Calculations on a Mn substitutional on B (MnB) in zinc blende BN (charge -1, spin 5/2, about Td symmetry, nucleus: B with 4 N at 1.56 to 1.57 Å, 4.44 Å from the atom with the most spin, mean of 12 alike) with r²SCAN on HSE06 geometries (remark: in a test radical the isotropic part was over 25% off the all-electron value) yield an isotropic ¹¹B hyperfine coupling a of -0.03 MHz and an axial ¹¹B hyperfine coupling b (A∥ = a + 2b) of 0.28 MHz.